At the rev-vdW-DF2 level, subsurface interstitial N under the Al-terminated RuAl(100) surface (the most weakly bound atom of an adsorbed layer of 5.6 N atoms/nm² (4 per cell), with the others left on the surface, most stable site up to 2.15 Å deep) (remark: this method missed its lab check on pure metals; metastable, as a structure with another adatom moved lies lower) shows an E_rel with respect to N_ads of 1.35 eV. At the r2SCAN+rVV10 on rescaled rev-vdW-DF2 geometries level, subsurface interstitial N under the Rh(111) surface (the most weakly bound atom of an adsorbed layer of 10.6 N atoms/nm² (6 per cell), with the others left on the surface, most stable site up to 2.15 Å deep) (remark: the same calculation in rev-vdW-DF2 missed its lab check on pure metals; the slab may have a lower magnetic state; reference state: metastable, as a structure with two adatoms bonded lies lower) shows an E_rel with respect to N_ads of -0.18 eV. At the r2SCAN+rVV10 on rescaled rev-vdW-DF2 geometries level, interstitial N in the Ru(0001) subsurface (least tightly bound of 3 adsorbed N per cell (5.2 per nm²), incorporated at its most favorable site up to 2.15 Å into the slab, with the others kept on the surface) (remark: the same calculation in rev-vdW-DF2 missed its lab check on pure metals) shows an E_rel with respect to N_ads of 1.87 eV. At the rev-vdW-DF2 level, interstitial N in the W(110) subsurface (most favorable subsurface site in the 2.15–4.3 Å depth range for the most weakly adsorbed atom at a coverage of 5.3 N atoms per nm² (3 per supercell), the rest left on the surface) (remark: this method missed its lab check on pure metals) shows an E_rel with respect to N_ads of 2.70 eV. At the RPBE on rescaled rev-vdW-DF2 geometries level, Al/Sc-terminated Al3Sc(111) with N in a subsurface interstitial position (least tightly bound of 4 adsorbed N per cell (4.6 per nm²), incorporated at its most favorable site up to 2.15 Å into the slab, with the others kept on the surface) (remark: the same calculation in rev-vdW-DF2 missed its lab check on pure metals) shows an E_rel with respect to N_ads of 0.16 eV. At the rev-vdW-DF2 level, subsurface interstitial N under the Al-terminated θ-CuAl2(001) surface (the most weakly bound atom of an adsorbed layer of 9.6 N atoms/nm² (7 per cell), with the others left on the surface, most stable site up to 2.15 Å deep) (remark: this method missed its lab check on pure metals; the layer reconstructs the surface, and other reconstructions may be lower; a whole plane shifted sideways, so it may depend on the slab's size; metastable, as a structure with another adatom moved lies lower; reference state: metastable, as a structure with another adatom moved lies lower) shows an E_rel with respect to N_ads of -0.55 eV. At the r2SCAN+rVV10 on rescaled rev-vdW-DF2 geometries level, Ni/Si-terminated NiSi(111) with N in a subsurface interstitial position (axes b < a < c, the most weakly bound atom of an adsorbed layer of 5.2 N atoms/nm² (4 per cell), with the others left on the surface, most stable site up to 2.15 Å deep) (remark: the same calculation in rev-vdW-DF2 missed its lab check on pure metals; the layer reconstructs the surface, and other reconstructions may be lower) shows an E_rel with respect to N_ads of 1.87 eV. According to rev-vdW-DF2, interstitial N in the Pt(111) subsurface (least tightly bound of 2 adsorbed N per cell (4.2 per nm²), incorporated at its most favorable site up to 2.15 Å into the slab, with the others kept on the surface) (remark: this method missed its lab check on pure metals; reference state: metastable, as a structure with two adatoms bonded lies lower) has an E_rel with respect to N_ads of 0.64 eV. At the RPBE on rescaled rev-vdW-DF2 geometries level, subsurface interstitial N under the Ir(111) surface (the most weakly bound atom of an adsorbed layer of 5.2 N atoms/nm² (3 per cell), with the others left on the surface, most stable site up to 2.15 Å deep) (remark: the same calculation in rev-vdW-DF2 missed its lab check on pure metals; reference state: metastable, as a structure with two adatoms bonded lies lower) shows an E_rel with respect to N_ads of 1.85 eV. At the RPBE on rescaled rev-vdW-DF2 geometries level, an interstitial N atom beneath the tetragonal MoSi2(112) surface with Si termination (most favorable subsurface site in the 2.15–4.3 Å depth range for the most weakly adsorbed atom at a coverage of 4.8 N atoms per nm² (4 per supercell), the rest left on the surface) (remark: the same calculation in rev-vdW-DF2 missed its lab check on pure metals) shows an E_rel with respect to N_ads of 2.83 eV.